At the ωB97M-V//ωB97X-D3(BJ) level, gaseous MgHEt (name: ethylhydridomagnesium) (remark: the ion is at best metastable) shows a Mg 3s share of the extra electron's orbital in the relaxed anion of 35 %, a H 1s share of the extra electron's orbital in the relaxed anion of 10 %, a C 2p share of the extra electron's orbital in the relaxed anion of 6 %, a share of the extra electron's orbital in the relaxed anion that lies outside the free atoms' occupied shells of 46 % and a root-mean-square radius of the extra electron's orbital in the relaxed anion of 3.0 Å.
At the r2SCAN level, the interstitial-interstitial B–O complex in copper (Cu) (Fm3̄m, no. 225) (108-site supercell, pair separation 3.86 Å, 1 common host neighbor, B coordinated by 6 Cu and O by 6 Cu) (remark: not checked against measurements; the lone B has another site of nearly the same energy) shows a binding energy (positive if they attract) of 0.139 eV.
At the LDA level, polar orthorhombic (Pca21) ZrO₂ with Ti on 6.25% of the cation sites ((111) film, 0% biaxial strain, Zr₃₀Ti₂O₆₄ SQS cell, homogeneous polarization switching via Pbcm with O crossing the cation planes) (remark: the same calculation in r2SCAN+rVV10 missed its lab check; real films switch at far lower fields) shows an intrinsic coercive field from the path's steepest slope (forward) of 13.9 MV/cm and an intrinsic coercive field from the path's steepest slope (backward) of 14.4 MV/cm.
According to r2SCAN on r2SCAN+rVV10 geometries, a surface O atom (bonded to 3 Zr, and to Mo of the adsorbate; 0.8 Å below the adsorbate-free surface's top heavy atom) beside intact adsorbed MoO2Cl2 on hydroxylated monoclinic ZrO2(-111), with 4.5 bridging OH per nm² (coverage 0.75 per nm²) (remark: a bond of the surface opens) has a Bader charge of O (ground state) of -1.26 e and a Bader charge of O (with the core hole, counting its charge) of -0.81 e.
According to TASK on r2SCAN+rVV10 geometries, a tetragonal KNbO₃(001) film (space group P4mm) between two short-circuited SrO-terminated SrIrO₃(001) electrodes (t_FE = 17 cation layers, NbO₂-terminated, cubic perovskite SrIrO₃ strained to the FE lattice, sharp interfaces, single domain) (remark: the same calculation in HSE06 missed its lab check; sensitive to the k-mesh; carriers spilled into the film in r2SCAN+rVV10, so barriers and fields reflect a pinned band edge, not the interface) has an electron barrier (interface that the polarization points away from) of 0.19 eV, an electron barrier (interface that the polarization points toward) of -0.55 eV, a hole barrier (interface that the polarization points away from) of 2.24 eV and a hole barrier (interface that the polarization points toward) of 2.99 eV.
At the PBE0-D3(BJ) level, the gas-phase reaction SnH3(NEt2) → SnH2(NEt2) + H shows a bond dissociation enthalpy at 298 K of 281.8 kJ/mol and a reaction entropy at 298 K and 1 bar of 115 J/(mol K).
At the r2SCAN+rVV10 level, a t-HfO₂ (112) slab in vacuum (P42/nmc, 8 cation layers) (top and bottom surfaces each with 3 HF added per 36 Å², Miller indices of the 3.6 × 3.6 × 5.2 Å cell) (remark: not checked against measurements; it may have no barrier to the lower form; only metastable) shows a mean bond length of F bound to 1 cation (at the surface) of 1.99 Å, a mean Bader charge of F bound to 1 cation (at the surface) of -0.74 e, a mean bond length of F bound to 2 cations (at the surface) of 2.17 Å, a mean Bader charge of F bound to 2 cations (at the surface) of -0.77 e, a mean bond length of O bound to 3 cations (at the surface) of 2.06 Å and a mean Bader charge of O bound to 3 cations (at the surface) of -1.29 e.
According to HSE06 on r2SCAN geometries, a Zn atom (neighbours O at 2.07, 2.08, 2.10 and 2.15 Å; H at 1.65 Å; nearest metal Zn at 2.74 Å; 1.65 Å from the defect) at an O vacancy holding one H (charge 0; as H on metal; the missing O was bonded to 1 In and 3 Zn; nearest metals In at 1.6 Å, Zn at 2.2 Å, Zn at 2.3 Å, Zn at 3.0 Å and In at 3.2 Å) in InGaZnO₄ in the amorphous state (remark: a learned potential made the glass; it may ionize in a larger cell; this form is never the stable one in HSE06) has a net s spin on the atom (in its PAW sphere) of 0.049 electrons, a net p spin on the atom (in its PAW sphere) of 0.033 electrons and a net d spin on the atom (in its PAW sphere) of 0.007 electrons.
At the rev-vdW-DF2 level, the reaction RhF6(g) + 3 H2O(g) → Rh(s) + 3/2 O2(g) + 6 HF(g) (remark: this method missed its lab check, putting depositions too far uphill) shows an electronic reaction energy of -0.02 eV, a reaction free energy with each gas at 1 bar (200 °C) of -2.53 eV, a reaction free energy with each gas at 1 bar (300 °C) of -3.01 eV and a reaction free energy with each gas at 1 bar (400 °C) of -3.49 eV.
At the rev-vdW-DF2 level, CH₃CHCHC(CH₃)O(ads) on RhAl(110) with Al/Rh termination (remark: this method missed its lab check) shows an adsorption energy (negative if bound) of -1.73 eV and a formation energy (against CH4(g), H2O(g) and H2(g)) of 3.66 eV.
At the HSE06 level, N-doped amorphous In-Ga-O (one N_O, In:Ga = 1:5) (on a threefold O site with Ga neighbors at 1.84, 1.84 and 1.92 Å in the pristine host, Fermi energy at the conduction band edge, with respect to ½N₂ and ½O₂) (remark: a learned potential made the glass; not checked against measurements, and a related check on crystals missed; one site in one model; includes a lasting rearrangement of the glass) shows a formation energy (charge +1) of 5.17 eV.
At the r2SCAN level, cobalt disilicide (CoSi₂) (Fm3̄m, no. 225) (C1 (fluorite) structure, hydrostatic pressure held at 4 GPa, pulled along [100] with the remaining stresses relaxed to that hydrostatic state, stress and strain zeroed after pressurization) (remark: run without spin, though a magnetic state lies lower at the highest stress; past the first instability in r2SCAN) shows a strain enthalpy (at 30% tensile strain) of 336.6 meV/atom, a strain enthalpy (at 32.5% tensile strain) of 391.5 meV/atom, a strain enthalpy (at 35% tensile strain) of 449.9 meV/atom, a strain enthalpy (at 37.5% tensile strain) of 511.3 meV/atom, a strain enthalpy (at 40% tensile strain) of 575.4 meV/atom and a strain enthalpy (at 42.5% tensile strain) of 641.6 meV/atom.
According to ωB97M-V//ωB97X-D3(BJ), gaseous GeBrI (name: bromoiodogermylene) has a change in the cation's energy on relaxing from the neutral's geometry of -0.23 eV and a change in the anion's energy on relaxing from the neutral's geometry of -0.26 eV.
At the a collision-limit estimate on r2SCAN-D4//PBE0-D3(BJ) level, the gas-phase reaction [La(iBu)3]2 → 2 La(iBu)3 (remark: not checked against measurements) shows a log10 of an upper bound on the high-pressure rate constant in s⁻¹ (200 °C) of 2.5, a log10 of an upper bound on the high-pressure rate constant in s⁻¹ (300 °C) of 5.5 and a log10 of an upper bound on the high-pressure rate constant in s⁻¹ (400 °C) of 7.6.
According to r2SCAN+rVV10, wurtzite Al0.75Sc0.25N with Ti on 8.33% of the cation sites and C on 8.33% of the anion sites (stress-free, one quasi-random Al32Sc12Ti4C4N44 cell) has an effective coordination number of N of 3.8, a mean bond length of N of 1.941 Å, an effective coordination number of C of 4.0 and a mean bond length of C of 1.992 Å.
According to PBE0-D3(BJ)//ωB97X-D3(BJ), the gas-phase dissociative ionization e⁻ + PhNO2 → Ph + NO2⁺ + 2 e⁻ (parent molecule: nitrobenzene) has a thermochemical threshold energy at 0 K of 12.72 eV.